ordered Cd0.6Zn0.4Se0.4Te0.6 [R3m] / BEEF-vdW / formation energy -0.52 eV atom⁻¹
ordered Hf0.5Zr0.5WSi2 [Pm] / PBEsol (remark: doubtful) / electrical resistivity at 300 K 52.0 μΩ cm